First-principles data

one-shot HSE06 on r²SCAN+rVV10 orbitals and geometries run on freestanding Hf0.5Zr0.5O2 membrane with (100) faces and 6 cation layers, derived from the polar oIII polymorph (Pca2_1), polar along c, Hf and Zr alternating plane by plane, 1×2 supercell, clean, 1 Ba replacing Hf and 1 missing O per 51 Å² cell, dopants placed in the surface cation layer of the face that had the lower vacuum level prior to doping (remark: the same calculation in r2SCAN+rVV10 missed its lab check) finished: segregation energy of Ba from the film's middle, negative if favorable = -2.758 eV per Ba